Calculated properties

Task: estimate the DFT-r2SCAN result for the recoil ejection of TiO2 from the surface of initially bare TiN(100), then modified (added O: 5.6 per nm²) (kick along the outward normal to the group TiO2 as a whole with ligands that it shared with its neighbours, which has 2 Ti-N and 2 O-Ti bonds to the surface and whose Ti lies 1.04 Å below the highest atom, 0.71 nm² cell at 0 K).
Answer: mean Ti–N anchoring bond length, pre-kick 1.92 Å, mean O–Ti anchoring bond length, pre-kick 1.82 Å, group-internal mean Ti–O bond length, pre-kick 1.82 Å, Q$_{Bader}$(group) before recoil -0.15 e, pre-kick Bader charge of the kicked Ti 2.03 e and average QTAIM charge of the N atoms directly bonded to it before the impulse -1.58 e